Computed values

Crystal, Symmetry, System, Theory, Remark, Result
NaNiF3 (sodium nickel fluoride), "Pm-3m, no. 221", -, r2SCAN meta-GGA, -, formation enthalpy -2.53 eV/atom
hexagonal close-packed nickel, -, -, r2SCAN meta-GGA, without LO-TO splitting, top zone-centre optical mode 295 cm^-1
stibivanite (Sb2VO5), C2/c, no spin, HSEsol, doubtful: it includes the strain energy of another functional's geometry, ΔE with respect to the FM-initialized state 836.8 meV per V atom
sodium cadmium zinc fluoride (Na2CdZnF6), "Fm-3m, no. 225", -, HLE16, -, calculated energy band gap 6.09 eV
intermetallic Pt4Cu2InGa, "I4/mmm, no. 139", -, PET-OMat-S (machine-learned potential), -, formation enthalpy -0.40 eV/atom
strontium chromium iron oxide (Sr4CrFeO6), "C2/m, no. 12", +1.6% uniaxial strain along [001], vdW-DF2, doubtful, atomic volume 15.7 A^3/atom
intermetallic Nb2Au4Cd3, "P-3m1, no. 164", -, HSEsol, -, N(E) within ~0.2 eV of E_F 0.419 states/eV per atom
magnesium mercury zinc sulfide (Mg2HgZnS4), "R3m, no. 160", R3m order with 10% unlike pairs, HSE06 hybrid DFT, -, mass per unit volume 4.038 g/cm³; average nearest-neighbor distance ⟨d_NN⟩ 2.433 Å; unit-cell edge length a 4.001 Å; unit-cell parameter c 78.83 Å
beryllium manganese sulfide (BeMnS2), "I-42d, no. 122", at 3 GPa, r2SCAN meta-GGA, -, unit-cell edge length a 5.238 Å; unit-cell parameter c 9.871 Å; mass per unit volume 3.141 g/cm³; average nearest-neighbor distance ⟨d_NN⟩ 2.166 Å; smallest first-neighbour distance of sulfur 2.099 Å; distance from S to its farthest first-shell neighbor 2.368 Å
yttrium manganese palladium germanide (YMnPdGe2), "I-4m2, no. 119", on the lattice of YMnNiGe2, GGA-PBEsol, -, N(E) within ~0.2 eV of E_F 0.802 states/eV per atom; spin polarization near the Fermi level -13.50 %; largest atomic spin magnetic moment 2.824 μ_B
InSbSe2, P4/mmm, -, GGA-PBEsol, -, atomic volume 25.2 A^3/atom
β-krypton difluoride, -, at 2 GPa, rVV10, without LO-TO splitting, top zone-centre optical mode 503 cm^-1
Fe10CoPd, C2/m, +1% uniaxial strain along [010], PET-OMat-S (machine-learned potential), -, atomic volume 12.0 A^3/atom
intermetallic FeNi2, "P-3m1, no. 164", -, r2SCAN meta-GGA, -, calculated energy band gap 0.00 eV
potassium tin arsenide (KSnAs), "P6_3mc, no. 186", -2% biaxial strain in the (10-10) plane, PET-MAD-S 1.6 (machine-learned potential), -, strain-induced change in total energy 4.280 meV/atom; half-trace of the in-plane stress tensor (compression negative) -1.078 GPa
RbBrF2, R-3m, -, GGA-PBEsol, without LO-TO splitting, top zone-centre optical mode 460 cm^-1